Task: estimate the hybrid DFT (HSE06) result for Se8 Tl1 V5 (#8).
Answer: calculated least direct gap 0.90 eV and calculated band gap with spin-orbit coupling 0.82 eV